crystal	space group	theory	bulk modulus K [GPa]	experimental value
B$_2$NP	No. 156	PBEsol	224	-
Pb2STe	R-3m	LDA	56	-
ordered Cd$_{0.75}$Zn$_{0.25}$Te	No. 6	Stillinger-Weber (force field)	45	-
ordered Sn$_{0.5}$Ge$_{0.5}$S$_{1.5}$Se$_{0.5}$	No. 1	LDA	24	-
ScNbC$_2$	No. 166	PET-OMat-S (machine-learned potential)	220	-
barium-I	-	PBE	9	bulk modulus = 10.3 GPa (300 K)
KGdSeTe	No. 160	MACE-MPA-0+D3(BJ) (machine-learned potential)	32	-
NaSn3	Pm-3m	AM05	39	-